DFT results

1. B1 strontium telluride, -0.8% (001) biaxial strain: DFT-LDA harmonic average of the effective mass of holes over crystal directions 0.307 m0, ΔE vs. the undeformed cell 1.556 meV atom⁻¹, average of the two in-plane principal stresses (tension taken as positive) -0.878 GPa
2. boron nitride in P-6m2: DFT-LDA Hill shear modulus 99.10 GPa, Young's modulus (Voigt–Reuss–Hill average) 242.3 GPa, second-order elastic constant C11 931.7 GPa, second-order elastic constant C12 226.5 GPa, second-order elastic constant C13 0.56 GPa [lab value: BN (cubic, F-43m): shear modulus = 409 GPa; BN (phase not stated): Young's modulus = 85.91 GPa (ceramic, 296 K, hot-pressed, parallel orientation)]
3. Co5Fe4Ni in Cmmm: EAM (force field) volume 11 Å³/atom
4. Ga3InO6 in R3, [0001] axis strained uniaxially by -0.75%: DFT (PBEsol) computed electronic band gap 2.1 eV [lab value: (In0.25Ga0.75)2O3 (alloy): band gap = 4.55 eV (film)]
5. cubic double perovskite Ba2BiO6Ta, [111] axis strained uniaxially by +1%: DFT (PBE) volume 17 Å³/atom
6. PbSn in R-3m: MACE-MPA-0 (machine-learned potential) total energy with respect to the I-4m2 structure -61.09 meV atom⁻¹
7. cubic BaSnO3 in Pm-3m: DFT (PBE) (remark: doubtful) harmonic average of the effective mass of holes over crystal directions 0.995 m0
8. Mg2O6TiZr in P4/mmm: SevenNet-0 (machine-learned potential) bulk modulus K 175 GPa
9. ErGdSn in P63/mmc: PBE+U E_f -0.6 eV atom⁻¹
10. Sb2Se2Te in R-3m, +1% (0001) biaxial strain: PBE+D3(BJ) ΔE vs. the undeformed cell 1.366 meV atom⁻¹, average of the two in-plane principal stresses (tension taken as positive) 0.795 GPa
11. Cd2HgS4Zn in P3m1: r2SCAN meta-GGA volumetric mass density 5.332 g/cc, ⟨dNN⟩ 2.470 Å, a-axis lattice constant 4.068 Å, lattice constant c 13.45 Å, average nearest-neighbor distance at the 4-coordinate S site 2.504 Å
12. Cd7Si in P4/mmm: MACE-MPA-0 (machine-learned potential) E_f 0.1 eV atom⁻¹
13. AuS2Sb in C2/c: r2SCAN meta-GGA effective mass of electrons 0.54 m0
14. AgBS2 in I-42d: rSCAN effective mass of electrons 0.38 m0
15. 1T-hafnium disulfide in P-3m1, +1.5% (0001) biaxial strain: PBE+D3(BJ) computed electronic band gap 0.9 eV [lab value: unstrained HfS2 (P-3m1): band gap = 1.9 eV]
16. Al2BiLaO6 in I-42m, [001] axis strained uniaxially by -1.5%: SevenNet-0 (machine-learned potential) ΔE vs. the undeformed cell 1.611 meV atom⁻¹, uniaxial stress (tension positive) -3.148 GPa
17. BaCaNb2O6 in P4/mmm, +2.25% [100] uniaxial strain, lateral dimensions fixed: r2SCAN meta-GGA mean density of states in a window of roughly ±0.2 eV centred on EF 0.257 states/eV per atom, ΔE vs. the undeformed cell 6.404 meV atom⁻¹, uniaxial stress (tension positive) 6.837 GPa
18. S2SeTeZr2 in P3m1: r2SCAN+rVV10 (remark: doubtful: it includes the strain energy of another functional's geometry) E_f -1.6 eV atom⁻¹
19. CrNbS4 in Cmmm, -1.5% (001) biaxial strain: DFT-LDA mean density of states in a window of roughly ±0.2 eV centred on EF 0.554 states/eV per atom, spin polarization near the Fermi level 15.32 %, maximum spin magnetic moment on a single atom 2.122 Bohr magnetons
20. AlCu2GaO4 in P-3m1: DFT (PBEsol) Hill shear modulus 70.64 GPa, Young's modulus (Voigt–Reuss–Hill average) 186.7 GPa, second-order elastic constant C11 267.8 GPa, second-order elastic constant C12 82.47 GPa, second-order elastic constant C13 102.4 GPa
21. Hf4Si5W in R-3m, under 12 GPa: r2SCAN meta-GGA mean density of states in a window of roughly ±0.2 eV centred on EF 0.237 states/eV per atom
22. WC in P63mc: DFT (PBEsol) mean density of states in a window of roughly ±0.2 eV centred on EF 0.415 states/eV per atom
23. ReSe8W3 in P-6m2, +1.6% [11-20] uniaxial strain, lateral dimensions fixed: DFT-LDA mean density of states in a window of roughly ±0.4 eV centred on EF 0.257 states/eV per atom, maximum spin magnetic moment on a single atom 0.000 Bohr magnetons
24. WAsO5 in Pnma, on the lattice of WPO5: DFT (PBEsol) ⟨dNN⟩ 1.724 Å, average nearest-neighbor distance at the 4-coordinate As site 1.686 Å